Computed values

NaTaS2 in P63/mmc was studied in r²SCAN, where its inverse effective dielectric constant (1/ε_∞ − 1/ε_0) for carrier cooling equals 0.0156. CdLi₂Se₂ in R3m was studied in r²SCAN, where its inverse effective dielectric constant (1/ε_∞ − 1/ε_0) for carrier cooling equals 0.0860. Within r²SCAN, AsGeRb in P6₃mc is found to have an inverse effective dielectric constant (1/ε_∞ − 1/ε_0) for carrier cooling of 0.0215. LiInSe2 in R-3m was studied in r²SCAN, where its inverse effective dielectric constant (1/ε_∞ − 1/ε_0) for carrier cooling equals 0.1021. AsInSe₂Zn₂ in P3m1 was studied in r2SCAN+rVV10, where its inverse effective dielectric constant (1/ε_∞ − 1/ε_0) for carrier cooling equals 0.0360. Ba₆N₂SnTe in P6̄m2 was studied in r2SCAN+rVV10, where its inverse effective dielectric constant (1/ε_∞ − 1/ε_0) for carrier cooling equals 0.0557. RbLiZnSe2 in P3m1 was studied in r2SCAN+rVV10, where its inverse effective dielectric constant (1/ε_∞ − 1/ε_0) for carrier cooling equals 0.0941.